We ran r²SCAN on La2ReO5 (I4/m) (at 600 K) and found that its third-order anharmonic force in classically sampled thermal configurations as a percent of the harmonic force is 21, its percent of heat-carrying phonon scattering due to four-phonon processes is 9 and its tunnelling contribution as a percentage of thermal conductivity is 18. We ran r²SCAN on chalcopyrite NaPN2 (I-42d) (at 300 K) and found that its third-order anharmonic force in classically sampled thermal configurations as a percent of the harmonic force is 12, its percent of heat-carrying phonon scattering due to four-phonon processes is 9 and its tunnelling contribution as a percentage of thermal conductivity is 2. We ran r2SCAN+rVV10 on La3CuGeSe7 (P63) (at 600 K) and found that its third-order anharmonic force in classically sampled thermal configurations as a percent of the harmonic force is 26, its percent of heat-carrying phonon scattering due to four-phonon processes is 8 and its tunnelling contribution as a percentage of thermal conductivity is 22. We ran r2SCAN+U on Rh2O3(II)-type ferric oxide (at 300 K) and found that its third-order anharmonic force in classically sampled thermal configurations as a percent of the harmonic force is 15, its percent of heat-carrying phonon scattering due to four-phonon processes is 4 and its tunnelling contribution as a percentage of thermal conductivity is 8. We ran r2SCAN+rVV10 on AgS2 (C2/m) (at 600 K) and found that its third-order anharmonic force in classically sampled thermal configurations as a percent of the harmonic force is 29, its percent of heat-carrying phonon scattering due to four-phonon processes is 31 and its tunnelling contribution as a percentage of thermal conductivity is 10. We ran r²SCAN on GaRhO3 (R-3) (at 300 K) and found that its third-order anharmonic force in classically sampled thermal configurations as a percent of the harmonic force is 13, its percent of heat-carrying phonon scattering due to four-phonon processes is 4 and its tunnelling contribution as a percentage of thermal conductivity is 2. When CoMnCr4S8 (F-43m) (at 600 K) is calculated with r²SCAN, the third-order anharmonic force in classically sampled thermal configurations as a percent of the harmonic force is 23, the percent of heat-carrying phonon scattering due to four-phonon processes is 8 and the tunnelling contribution as a percentage of thermal conductivity is 4. We ran r2SCAN+U on huntite-type lanthanum iron borate (at 600 K) and found that its third-order anharmonic force in classically sampled thermal configurations as a percent of the harmonic force is 19, its percent of heat-carrying phonon scattering due to four-phonon processes is 27 and its tunnelling contribution as a percentage of thermal conductivity is 36.